am-InGaZnO₄, O atom (bonded to 1 In and 3 Zn; 3.68 Å from the defect) at interstitial H (charge -1; as a hydroxyl; nearest metals Ga at 2.3 Å, Ga at 2.5 Å, Zn at 2.8 Å, In at 2.9 Å and In at 3.0 Å) | LAK on r2SCAN geometries (remark: such values missed their lab check; a learned potential made the glass; it may ionize in a larger cell; metals trap two of the electrons, and in HSE06 such forms are almost never as stable as charge +1; includes a lasting rearrangement of the glass) | ¹⁷O quadrupolar coupling constant C_Q 1.79 MHz